DFT results

At the r2SCAN+rVV10 level, rhombohedral Tl₂CaO₂ in R3̄m shows a ΔH_f of -1.74 eV/atom.
According to HSE06, BaNbO2N in Pma2 has a ΔH_f of -2.33 eV/atom.
At the r²SCAN level, tetragonal SrMg₂Al₂N₄ in P4/m shows a ΔH_f of -1.27 eV/atom.
According to r²SCAN, hexagonal tungstic oxide in P6₃/m has a ΔH_f of -2.18 eV/atom. Experiment gives WO3 (P21/c) a formation enthalpy of -842.91 kJ/mol, or -2.184 eV/atom (single crystal, 298.15 K, bomb calorimetry).
At the r²SCAN level, orthorhombic RbNbS₃ in Cmc2₁ shows a ΔH_f of -1.28 eV/atom.
At the r²SCAN level, trigonal HfTiO in P3m1 shows a ΔH_f of -1.87 eV/atom.
According to PBE, cubic Tl₆SbI₃ in Fm3̄m has a ΔH_f of -0.08 eV/atom.
According to r²SCAN, tetragonal WCoP in P4/nmm has a ΔH_f of -0.28 eV/atom.
According to r2SCAN+rVV10, hexagonal CsBr₃Cl₂ in P6₃/mmc has a ΔH_f of -0.83 eV/atom.
At the r²SCAN level, La2CeO4Se in P4/mmm shows a ΔH_f of -3.50 eV/atom.
At the r2SCAN+rVV10 level, orthorhombic NaWO₂N in Pmc2₁ shows a ΔH_f of -1.77 eV/atom.
According to r2SCAN+rVV10, hexagonal SrZrN₂ in P6₃mc (spin-restricted) has a ΔH_f of -1.52 eV/atom.